We ran DFT (PBEsol) on the (001) surface of Ni3Sn2Sb2 (space group C2/m) (5.1 Å film) and found that its density of electronic states g(E) within roughly 0.2 eV on either side of the Fermi level is 0.569 states/eV per atom.

When Li8SrCaB4O12 (space group P2/m) is calculated with DFT (PBE), the formation energy per atom is -2.5 eV atom⁻¹.

We ran PBE+D2 on marcasite-type ruthenium diphosphide(100) (5.1 Å slab) and found that its WF is 4.9 eV.

We ran DFT (PBE) on Mg5ZnO6(100) (space group C2/m) (12.7 Å slab) and found that its EA is 1.9 eV.

When a neutral Sn-on-Si antisite (site 2 of 2) in SnSiGe2 (space group R3m) (32-atom cell, from the pure elements) is calculated with LAK (remark: doubtful: it includes the strain energy of another functional's geometry), the formation energy E_f is 0.3 eV.

When a thin (11-20)-oriented layer of Ga2PSb (~8 Å thick ({110} of the parent cubic lattice), outermost Sb replaced by As) is calculated with HSE06 hybrid DFT, the EA is 3.8 eV.

We ran DFT (PBE) on HfZrNi2Sn2(11-20) (space group R3m) (8.7 Å slab) and found that its WF is 4.1 eV.

We ran DFT (PBEsol) on P substituting for S in MgCdSSe (space group R3m) (1 in 7) and found that its substitution energy E_sub is 2.7 eV.

We ran PET-OMat-S (machine-learned potential) on CoNi2Fe (space group P4/mmm) and found that its Voigt–Reuss–Hill shear modulus is 91.85 GPa, its modulus of elasticity (Hill average) is 237.0 GPa, its frequency of the highest optical mode at Γ in the computed cell is 277.0 cm^-1, its ΔH_mix relative to Ni3Fe (Pm-3m) and Co3Fe (Pm-3m) is -10.38 meV/atom, its Voigt-Reuss-Hill Poisson ratio ν_VRH is 0.290 and its polycrystalline longitudinal elastic wave velocity vl is 5.952 km s⁻¹.

When the point defect Ge_Si in orthorhombic platinum monosilicide (doped with 25% germanium) is calculated with r2SCAN meta-GGA, the density of electronic states g(E) within roughly 0.4 eV on either side of the Fermi level is 0.226 states/eV per atom.

When c-boron nitride(110) (15.3 Å slab) is calculated with PET-OMAD-S (machine-learned potential), the E_surf is 3.0 J m-2.

We ran DFT (PBE) on CGeSi6(11-20) (space group P3m1) (3.7 Å slab) and found that its ionization energy is 5.1 eV.

When ScCu3In2O6(010) (space group C2/m) (14.8 Å slab) is calculated with r²SCAN+rVV10, the EA is 3.5 eV.

When bulk InP (cubic (-43m), F-43m) is measured, the band gap is 1.35 eV. When zinc-blende indium monophosphide(110) (8.4 Å slab) is calculated with PBE0@PBE, the theoretical minimum direct energy gap is 2.449 eV.

We ran r2SCAN meta-GGA on hexagonal gadolinium sesquioxide(0001) (11.5 Å slab) and found that its ionization energy is 6.1 eV.

In the lab, Y2O3 (Ia-3) shows an electron affinity of 1.84 eV. We ran DFT (PBEsol) on hexagonal yttrium sesquioxide(11-20) (space group P-3m1) (3.6 Å slab) and found that its EA is 1.7 eV.

When a 2D sheet of W3Se5S is calculated with HSE06 hybrid DFT (remark: doubtful), the EA is 3.2 eV.

We ran r2SCAN meta-GGA on the point defect Cd_Al (site 2 of 5) in WMoAl10 (space group P312) (1/30 substitution) and found that its substitution energy E_sub is 1.6 eV.

We ran DFT (PBEsol) on HfZr3(0001) (space group P63/mmc) (7.6 Å slab) and found that its density of electronic states g(E) within roughly 0.2 eV on either side of the Fermi level is 1.601 states/eV per atom.

When the point defect V_C[0] (site 4 of 5) in HfTa3WC5 (space group Cm) (cell size N_atoms = 30) is calculated with rev-vdW-DF2, the density of electronic states g(E) within roughly 0.4 eV on either side of the Fermi level is 0.317 states/eV per atom.

We ran MACE-MPA-0 (machine-learned potential) on a 2D sheet of ZrTiSn2S8 and found that its E_mix (reference: ZrSnS4 and TiSnS4 sheets of the same type) is 1.733 meV/atom.

When MoSi2-type Au2Al(001) (8.7 Å slab) is calculated with DFT (PBEsol), the WF is 4.8 eV.

When the (100) surface of PbCdSe2 (space group Pmn21) (4.0 Å film) is calculated with DFT (PBEsol), the ionization energy is 5.2 eV.

We ran DFT (PBEsol) on the (11-20) surface of Rb4PtPdC4 (space group P-3m1) (5.3 Å film) and found that its ionization energy is 1.4 eV.

We ran DFT (PBE) on GaAlSb2(11-20) (space group R3m) (11.0 Å slab) and found that its ionization energy is 4.7 eV.

We ran WC on the (0001) surface of ScCd3 (space group P63/mmc) (4.8 Å film) and found that its density of electronic states g(E) within roughly 0.2 eV on either side of the Fermi level is 1.241 states/eV per atom.

We ran r2SCAN meta-GGA on Fe5Co2PtNi2 (space group P4mm) and found that its density of electronic states g(E) within roughly 0.4 eV on either side of the Fermi level is 0.695 states/eV per atom, its spin polarization near the Fermi level is -61.51 % and its maximum local spin moment is 3.204 Bohr magnetons.

We ran DFT (PBE) on TiTaAl4(010) (space group Amm2) (3.9 Å slab) and found that its average nearest-neighbor distance is 2.752 Å, its distance between the top and bottom atomic planes of the slab is 2.112 Å and its minimum atomic pair distance r_min is 2.654 Å.

When the point defect As_P (next to 4 Ga) in Ga3AlP4 (space group P-4m2) (1/16 substitution) is calculated with DFT (PBEsol), the unit-cell edge length a is 3.864 Å, the unit-cell parameter c is 10.90 Å, the average bond length at the dopant site (4 nearest neighbors) is 2.422 Å and the relative change in mean atomic volume is 0.764 %.

When CrVP2(010) (space group Imm2) (6.3 Å slab) is calculated with DFT-LDA (remark: doubtful), the E_surf is 3.1 J m-2.

When Ta2NbCo9 (space group P-3m1) is calculated with DFT (PBE), the formation energy per atom is -0.2 eV atom⁻¹.

When a 2D sheet of aluminum fluoride oxide (space group Pmmn) (thickness of 2 layers) is calculated with PBE+D3(BJ), the average nearest-neighbor distance is 1.858 Å, the thickness excluding van der Waals radii is 9.957 Å and the average interlayer distance d is 5.895 Å.